YBiV2O8 (I-4m2)
functional: r²SCAN
vibrational frequency with the highest IR intensity: 761 cm⁻¹
highest infrared intensity among the vibrational modes: 6238 km/mol
total integrated IR intensity: 14143 km/mol
highest infrared-active longitudinal optical mode frequency: 947 cm⁻¹

Ag₂GeSiS₄ (Pmn2₁, No. 31)
functional: r²SCAN
vibrational frequency with the highest IR intensity: 505 cm⁻¹
highest infrared intensity among the vibrational modes: 1277 km/mol
total integrated IR intensity: 3807 km/mol
highest infrared-active longitudinal optical mode frequency: 548 cm⁻¹

Ga₂TeS₂ (I4₁md, No. 109)
functional: r2SCAN+rVV10 and r2SCAN
vibrational frequency with the highest IR intensity: 271 cm⁻¹
highest infrared intensity among the vibrational modes: 681 km/mol
total integrated IR intensity: 1239 km/mol
highest infrared-active longitudinal optical mode frequency: 374 cm⁻¹

TiRuIrAl (F-43m)
functional: r²SCAN
vibrational frequency with the highest IR intensity: 262 cm⁻¹
highest infrared intensity among the vibrational modes: 3481 km/mol
total integrated IR intensity: 4119 km/mol
highest infrared-active longitudinal optical mode frequency: 347 cm⁻¹

caesium tetrafluoroberyllate (Cs₂BeF₄) (Pnma, No. 62)
functional: r²SCAN
vibrational frequency with the highest IR intensity: 796 cm⁻¹
highest infrared intensity among the vibrational modes: 510 km/mol
total integrated IR intensity: 1907 km/mol
highest infrared-active longitudinal optical mode frequency: 864 cm⁻¹

CdSc₂Se₄ (Fd3̄m, No. 227)
functional: r2SCAN+rVV10 and r2SCAN
vibrational frequency with the highest IR intensity: 198 cm⁻¹
highest infrared intensity among the vibrational modes: 2508 km/mol
total integrated IR intensity: 3066 km/mol
highest infrared-active longitudinal optical mode frequency: 302 cm⁻¹

ZnMo₂O₇ (P2₁, No. 4)
functional: r²SCAN
vibrational frequency with the highest IR intensity: 779 cm⁻¹
highest infrared intensity among the vibrational modes: 3085 km/mol
total integrated IR intensity: 7909 km/mol
highest infrared-active longitudinal optical mode frequency: 1011 cm⁻¹

K2ZnBr4 (P21)
functional: r2SCAN+rVV10 and r2SCAN
vibrational frequency with the highest IR intensity: 221 cm⁻¹
highest infrared intensity among the vibrational modes: 87.7 km/mol
total integrated IR intensity: 525 km/mol
highest infrared-active longitudinal optical mode frequency: 240 cm⁻¹

silver hexachlororhenate(IV) (Ag₂ReCl₆) (R3̄, No. 148)
functional: r2SCAN+rVV10 and HSE06
vibrational frequency with the highest IR intensity: 304 cm⁻¹
highest infrared intensity among the vibrational modes: 547 km/mol
total integrated IR intensity: 1203 km/mol
highest infrared-active longitudinal optical mode frequency: 333 cm⁻¹

Ca₅AgO₆ (C2/m, No. 12)
functional: r2SCAN and HSE06
vibrational frequency with the highest IR intensity: 326 cm⁻¹
highest infrared intensity among the vibrational modes: 1820 km/mol
total integrated IR intensity: 8340 km/mol
highest infrared-active longitudinal optical mode frequency: 538 cm⁻¹

C₄H₇LiO₂ (P2₁/c, No. 14)
functional: r2SCAN+rVV10 and r2SCAN
vibrational frequency with the highest IR intensity: 1592 cm⁻¹
highest infrared intensity among the vibrational modes: 596 km/mol
total integrated IR intensity: 2604 km/mol
highest infrared-active longitudinal optical mode frequency: 3095 cm⁻¹

ZnGaAlSe₄ (I4̄, No. 82)
functional: r²SCAN
vibrational frequency with the highest IR intensity: 334 cm⁻¹
highest infrared intensity among the vibrational modes: 666 km/mol
total integrated IR intensity: 1719 km/mol
highest infrared-active longitudinal optical mode frequency: 395 cm⁻¹

TlSbO₃ (P3̄1c, No. 163)
functional: r2SCAN+rVV10 and r2SCAN
vibrational frequency with the highest IR intensity: 495 cm⁻¹
highest infrared intensity among the vibrational modes: 931 km/mol
total integrated IR intensity: 3259 km/mol
highest infrared-active longitudinal optical mode frequency: 663 cm⁻¹

Ba₂Lu₂O₅ (Ima2, No. 46)
functional: r²SCAN
vibrational frequency with the highest IR intensity: 268 cm⁻¹
highest infrared intensity among the vibrational modes: 1195 km/mol
total integrated IR intensity: 6406 km/mol
highest infrared-active longitudinal optical mode frequency: 657 cm⁻¹

Li4TaN3 (Ibca)
functional: r²SCAN
vibrational frequency with the highest IR intensity: 616 cm⁻¹
highest infrared intensity among the vibrational modes: 805 km/mol
total integrated IR intensity: 6164 km/mol
highest infrared-active longitudinal optical mode frequency: 876 cm⁻¹

LiAlAs₂O₇ (C2, No. 5)
functional: r²SCAN
vibrational frequency with the highest IR intensity: 847 cm⁻¹
highest infrared intensity among the vibrational modes: 1046 km/mol
total integrated IR intensity: 7404 km/mol
highest infrared-active longitudinal optical mode frequency: 1042 cm⁻¹

NiP₂O₇ (P2₁, No. 4)
functional: r2SCAN+U
vibrational frequency with the highest IR intensity: 972 cm⁻¹
highest infrared intensity among the vibrational modes: 2805 km/mol
total integrated IR intensity: 14096 km/mol
highest infrared-active longitudinal optical mode frequency: 1192 cm⁻¹

SrCuO₂ (Cmcm, No. 63)
functional: PBEsol+U
vibrational frequency with the highest IR intensity: 491 cm⁻¹
highest infrared intensity among the vibrational modes: 618 km/mol
total integrated IR intensity: 2074 km/mol
highest infrared-active longitudinal optical mode frequency: 615 cm⁻¹

spinel magnesium indate (Fd3̄m, No. 227)
functional: r²SCAN
vibrational frequency with the highest IR intensity: 366 cm⁻¹
highest infrared intensity among the vibrational modes: 3244 km/mol
total integrated IR intensity: 4104 km/mol
highest infrared-active longitudinal optical mode frequency: 615 cm⁻¹

Y3GeO7 (C2221)
functional: r2SCAN and HSE06
vibrational frequency with the highest IR intensity: 301 cm⁻¹
highest infrared intensity among the vibrational modes: 1446 km/mol
total integrated IR intensity: 8912 km/mol
highest infrared-active longitudinal optical mode frequency: 733 cm⁻¹

dolomite-type SrSn(BO3)2 (R-3)
functional: r²SCAN
vibrational frequency with the highest IR intensity: 1241 cm⁻¹
highest infrared intensity among the vibrational modes: 5572 km/mol
total integrated IR intensity: 8031 km/mol
highest infrared-active longitudinal optical mode frequency: 1392 cm⁻¹

Zn₄InGaO₇ (P6₃/mmc, No. 194)
functional: r²SCAN
vibrational frequency with the highest IR intensity: 351 cm⁻¹
highest infrared intensity among the vibrational modes: 1921 km/mol
total integrated IR intensity: 7107 km/mol
highest infrared-active longitudinal optical mode frequency: 634 cm⁻¹

Cr2MoO6 (P42/mnm)
functional: r2SCAN+U and HSE06
vibrational frequency with the highest IR intensity: 593 cm⁻¹
highest infrared intensity among the vibrational modes: 4259 km/mol
total integrated IR intensity: 13249 km/mol
highest infrared-active longitudinal optical mode frequency: 804 cm⁻¹

ReOF4 (C2/c)
functional: r2SCAN+rVV10 and HSE06
vibrational frequency with the highest IR intensity: 662 cm⁻¹
highest infrared intensity among the vibrational modes: 191 km/mol
total integrated IR intensity: 1225 km/mol
highest infrared-active longitudinal optical mode frequency: 1132 cm⁻¹

CuSi2P3 (Cc)
functional: r²SCAN
vibrational frequency with the highest IR intensity: 519 cm⁻¹
highest infrared intensity among the vibrational modes: 406 km/mol
total integrated IR intensity: 1708 km/mol
highest infrared-active longitudinal optical mode frequency: 535 cm⁻¹

Ag₃BiS₃ (R3c, No. 161)
functional: r²SCAN
vibrational frequency with the highest IR intensity: 227 cm⁻¹
highest infrared intensity among the vibrational modes: 499 km/mol
total integrated IR intensity: 1399 km/mol
highest infrared-active longitudinal optical mode frequency: 307 cm⁻¹

LuBiO₃ (R3̄, No. 148)
functional: r²SCAN
vibrational frequency with the highest IR intensity: 240 cm⁻¹
highest infrared intensity among the vibrational modes: 2413 km/mol
total integrated IR intensity: 4928 km/mol
highest infrared-active longitudinal optical mode frequency: 608 cm⁻¹

AgAuF₇ (Pnma, No. 62)
functional: r2SCAN and HSE06
vibrational frequency with the highest IR intensity: 525 cm⁻¹
highest infrared intensity among the vibrational modes: 686 km/mol
total integrated IR intensity: 1749 km/mol
highest infrared-active longitudinal optical mode frequency: 666 cm⁻¹

BaSn3S4 (Pm)
functional: r2SCAN+rVV10 and r2SCAN
vibrational frequency with the highest IR intensity: 169 cm⁻¹
highest infrared intensity among the vibrational modes: 1492 km/mol
total integrated IR intensity: 4529 km/mol
highest infrared-active longitudinal optical mode frequency: 326 cm⁻¹

Ca₃AsCl₃ (Pm3̄m, No. 221)
functional: r2SCAN+rVV10 and r2SCAN
vibrational frequency with the highest IR intensity: 186 cm⁻¹
highest infrared intensity among the vibrational modes: 1226 km/mol
total integrated IR intensity: 2068 km/mol
highest infrared-active longitudinal optical mode frequency: 304 cm⁻¹

CaBi₂O₄ (C2/c, No. 15)
functional: r²SCAN
vibrational frequency with the highest IR intensity: 287 cm⁻¹
highest infrared intensity among the vibrational modes: 546 km/mol
total integrated IR intensity: 5553 km/mol
highest infrared-active longitudinal optical mode frequency: 661 cm⁻¹

alpha-Fe2O3 (R-3c)
functional: PBEsol+U
vibrational frequency with the highest IR intensity: 276 cm⁻¹
highest infrared intensity among the vibrational modes: 2146 km/mol
total integrated IR intensity: 5676 km/mol
highest infrared-active longitudinal optical mode frequency: 619 cm⁻¹